Al3Sc (Pm-3m), free-standing 1.02 nm thick (100) film, 5 atomic layers, both faces Al-terminated, with 6 F atoms/nm² adsorbed in an ordered layer on the top face | RPBE on rescaled r2SCAN geometries (remark: not checked against measurements) | fluorine adsorption energy ΔE$_{ads}$ per adatom (referenced to ½ F$_2$, negative if favorable, without zero-point correction) -3.97 eV
CuAl$_2$ (I4/mcm), free-standing 1.84 nm thick (110) film, ordered fluorine adsorption at 4.9 atoms/nm² on the upper face of a slab of 17 atomic planes, each side ending in Al initially 1.35 Å from the Al plane beneath | PBEsol on rescaled r2SCAN geometries (remark: not checked against measurements) | fluorine adsorption energy ΔE$_{ads}$ per adatom (referenced to ½ F$_2$, negative if favorable, without zero-point correction) -4.58 eV
NiSi (Pnma), free-standing 0.84 nm thick (001) film, atomic layers: 12, termination: Si on Ni (both surfaces), as-cut outer layer spacing: 0.59 Å, adsorbate: F (ordered, top surface), coverage: 5.9 atoms/nm² | PBEsol on rescaled r2SCAN geometries (remark: not checked against measurements) | fluorine adsorption energy ΔE$_{ads}$ per adatom (referenced to ½ F$_2$, negative if favorable, without zero-point correction) -4.43 eV
Cu (Fm$\bar{3}$m), free-standing 0.62 nm thick (111) film, 3 atomic planes, ordered array of 9 F adatoms per nm² on the upper surface | RPBE on rescaled r2SCAN geometries (remark: not checked against measurements) | fluorine adsorption energy ΔE$_{ads}$ per adatom (referenced to ½ F$_2$, negative if favorable, without zero-point correction) -2.44 eV
MoP (P$\bar{6}$m2), free-standing 0.8 nm thick (0001) film, 5 atomic layers thick, Mo-terminated top and bottom, top side covered with 5.5 ordered F adatoms per nm² | r²SCAN (remark: not checked against measurements; for the clean film: magnetic here, unlike the bulk, perhaps spuriously) | fluorine adsorption energy ΔE$_{ads}$ per adatom (referenced to ½ F$_2$, negative if favorable, without zero-point correction) -4.33 eV
Mo (Im$\bar{3}$m), free-standing 1.12 nm thick (110) film, 5 atomic planes, ordered array of 7.1 F adatoms per nm² on the upper surface | RPBE on rescaled r2SCAN geometries (remark: not checked against measurements) | fluorine adsorption energy ΔE$_{ads}$ per adatom (referenced to ½ F$_2$, negative if favorable, without zero-point correction) -3.80 eV
CoAl (Pm$\bar{3}$m), free-standing 1.2 nm thick (110) film, 6 atomic planes, ordered array of 8.9 F adatoms per nm² on the upper surface | PBEsol (remark: not checked against measurements) | fluorine adsorption energy ΔE$_{ads}$ per adatom (referenced to ½ F$_2$, negative if favorable, without zero-point correction) -3.72 eV
RhAl (Pm$\bar{3}$m), free-standing 0.63 nm thick (110) film, 3 atomic planes, ordered array of 8 F adatoms per nm² on the upper surface | RPBE on rescaled r2SCAN geometries (remark: not checked against measurements) | fluorine adsorption energy ΔE$_{ads}$ per adatom (referenced to ½ F$_2$, negative if favorable, without zero-point correction) -3.33 eV
TiSi$_2$ (Fddd), free-standing 0.64 nm thick (001) film, a < b < c, 3 atomic layers thick, ordered F adlayer on the top surface at 5.1 atoms/nm² | RPBE on rescaled r2SCAN geometries (remark: not checked against measurements) | fluorine adsorption energy ΔE$_{ads}$ per adatom (referenced to ½ F$_2$, negative if favorable, without zero-point correction) -4.20 eV
NbAs (I4$_1$md), free-standing 1.18 nm thick (001) film, 8 atomic layers thick, inequivalent surfaces, Nb-terminated top covered by an ordered fluorine overlayer at 8.3 atoms nm⁻² | RPBE on rescaled r2SCAN geometries (remark: not checked against measurements) | fluorine adsorption energy ΔE$_{ads}$ per adatom (referenced to ½ F$_2$, negative if favorable, without zero-point correction) -4.22 eV
CoSi2 (Fm-3m), free-standing 0.61 nm thick (111) film, 6 atomic layers, both faces Si-terminated and cut 0.77 Å above the next Co layer, with 8.2 F atoms/nm² adsorbed in an ordered layer on the top face | r²SCAN (remark: not checked against measurements) | fluorine adsorption energy ΔE$_{ads}$ per adatom (referenced to ½ F$_2$, negative if favorable, without zero-point correction) -3.86 eV
Rh (Fm$\bar{3}$m), free-standing 0.67 nm thick (110) film, 5 atomic planes, ordered array of 9.8 F adatoms per nm² on the upper surface | r²SCAN (remark: not checked against measurements; magnetic here, unlike the bulk, perhaps spuriously) | fluorine adsorption energy ΔE$_{ads}$ per adatom (referenced to ½ F$_2$, negative if favorable, without zero-point correction) -2.69 eV